First-principles data

formula; symmetry; system; functional; remark; result
reaction 1/2 [RuCl4]2(g) + 2 [AlH(CH3)2]2(g) → Ru(s) + 4 Al(CH3)2Cl(g) + 2 H2(g); -; -; ωB97M-V with measured sublimation enthalpies; this method missed its lab check; reaction enthalpy at 298 K -6.27 eV
Ni2Si; Pnma; Ni vacancy; RPBE; the same calculation in r2SCAN missed its lab check on diffusion in compounds; "migration energy along a 1.17 eV; sum of defect formation energy and migration barrier along a, stoichiometric crystal at 300 °C 1.98 eV; migration energy E_m (∥ b) 0.81 eV; b-axis diffusion activation energy, E_f + E_m, stoichiometric crystal at 300 °C 1.61 eV; migration energy E_m (∥ c) 0.96 eV; activation enthalpy for diffusion parallel to c, ΔH_f + ΔH_m, at stoichiometry and 300 °C 1.77 eV"